We ran MACE-MPA-0 (machine-learned potential) on TaNb11 in Immm (+1% biaxial strain in the (010) plane) and found that its volume is 18.4 Å³ per atom.
We ran TM on Ca1 Cs2 O4 Sn1 in P2/m and found that its volume is 17.5 Å³ per atom.
We ran EAM (force field) on Fe3 Pd5 Pt2 in P4/mmm and found that its volume is 13.8 Å³ per atom.
We ran GGA-PBEsol on Mg5 Se6 Sr1 in C2/m and found that its volume is 21.8 Å³ per atom.
We ran r²SCANh on Hf1 O3 Zn1 in R-3 and found that its volume is 11.4 Å³ per atom.
When Au1 La5 S8 in I-4 is calculated with r²SCAN, the volume is 23.7 Å³ per atom.
When Sc2GeCl2 in R-3m is calculated with rev-vdW-DF2, the volume is 22.1 Å³ per atom.
We ran PET-OMat-S (machine-learned potential) on Se1 Te1 Zr2 in Amm2 and found that its volume is 21.9 Å³ per atom.
When S3 Se3 V2 Zn2 in Pm is calculated with r²SCAN, the volume is 20.6 Å³ per atom.
When Pb2 Se1 Te1 in Imma is calculated with LDA, the volume is 30.5 Å³ per atom.
When Cu2 Mg1 Sc3 in P4/mmm is calculated with r²SCAN, the volume is 19.2 Å³ per atom.
We ran optB88-vdW on H9 In5 in I4mm and found that its volume is 17.4 Å³ per atom.
We ran HSE06+D3 on niobium oxide diiodide in C2/m and found that its volume is 27.3 Å³ per atom.
We ran r²SCAN on Ba1 Co2 O6 Sr1 in P4/mmm (started as P4/m) and found that its volume is 11.5 Å³ per atom.
When Cu1 In1 Pd2 in P4/mmm is calculated with r²SCAN+rVV10, the volume is 15.0 Å³ per atom.
When Ag1 Dy1 La2 in I4/mmm is calculated with r²SCAN, the volume is 31.1 Å³ per atom.